Computed values

According to GGA-PBEsol, Mo5WRu4 (P4/mmm) has a DOS near E_F (about ±0.2 eV) of 1.312 states/eV per atom.
According to PBEsol+SOC, ScGe3 (P63/mmc) (remark: doubtful) has a DOS near E_F (about ±0.2 eV) of 0.531 states/eV per atom.
According to r²SCAN, WMn2B4 (Immm, #71) (+4.5% equibiaxial strain in (010)) has a DOS near E_F (about ±0.2 eV) of 0.366 states/eV per atom, a spin polarization near the Fermi level of -0.69 % and a largest local magnetic moment (spin contribution) of 2.668 Bohr magnetons.
At the r²SCAN level, PbHgSe2 (C2/m, #12) shows a DOS near E_F (about ±0.2 eV) of 0.122 states/eV per atom.
According to r²SCAN, CrB3 (R-3m) has a DOS near E_F (about ±0.2 eV) of 0.343 states/eV per atom.
According to rSCAN, V3Ge (Pm-3n, #223) (lattice parameters set to V3Sn values) has a DOS near E_F (about ±0.2 eV) of 1.508 states/eV per atom.
At the rVV10 level, Fe4IrCoGe2 (P-4m2, #115) shows a DOS near E_F (about ±0.2 eV) of 0.498 states/eV per atom, a spin polarization near the Fermi level of 1.83 % and a largest local magnetic moment (spin contribution) of 2.669 Bohr magnetons.
According to rVV10, Zr4FeNiSb2 (Pm, #6) has a DOS near E_F (about ±0.2 eV) of 0.832 states/eV per atom.